Simulation summary

Calculations on substitutional C on an O site with added H near the amorphous Al₂O₃/amorphous InGaZn₄O₇ interface (0.3 Å into the a-Al₂O₃ from interface 1) with HSE06 (remark: one site in one model; a metastable level; the passivant doesn't stay bonded at the defect; includes a wider rearrangement of the stack; an unsure charge correction; this method missed its lab check) yield an Et − Ev (+6/+5), a-InGaZn₄O₇ of 1.78 eV.
With r2SCAN+rVV10, we obtain for a single Ti adatom on bare W-terminated WC(0001) (remark: this method missed its lab check on metal adatoms) an Ead, free-atom reference (negative for exothermic adsorption) of -4.688 eV.
Calculations on the metal with the most spin at an O vacancy holding one H (charge 0; with one electron trapped on metals) in a-InGaZnO₄ model prepared by cooling at 270 K/ps with LAK on r2SCAN geometries (remark: not checked against measurements; a learned potential made the glass; the isotropic part lacks core polarization; such forms are almost never the stable ones; some sites may ionize in a larger cell; some sites aren't minima in HSE06; some sites have a separate and much higher structure than the next lower charge's) yield a mean ¹¹⁵In Fermi-contact coupling over 15 sites that are In of 5506 MHz, a minimum isotropic ¹¹⁵In hyperfine coupling constant among 15 sites where that atom is In of 3001 MHz, a maximum isotropic ¹¹⁵In hyperfine coupling constant among 15 sites where that atom is In of 7379 MHz, a scatter (1σ) of the isotropic ¹¹⁵In hyperfine coupling over 15 sites where that is In of 1452 MHz, a mean isotropic hyperfine coupling constant of ¹¹⁵In over the 5 sites bonded to 3 O of 5612 MHz and a mean isotropic hyperfine coupling constant of ¹¹⁵In over the 6 sites bonded to 4 O of 6160 MHz.
With PBEsol on HSE06 geometries, we obtain for Mn on Ga's site next to Si on Ga's site in wurtzite GaN (space group P63mc) (charge +1, spin 2, about Cs symmetry, nucleus: N with 1 Mn at 1.94 Å and 3 Ga at 1.95 to 1.98 Å, 1.94 Å from the atom with the most spin) a ¹⁴N Fermi contact hyperfine constant of -0.94 MHz, an axial part b of the ¹⁴N hyperfine interaction (A∥ = a_iso + 2b) of -0.87 MHz, a ¹⁴N NQCC of 0.65 MHz and an integrated spin magnetization in the atom's Voronoi volume of 0.022 electrons.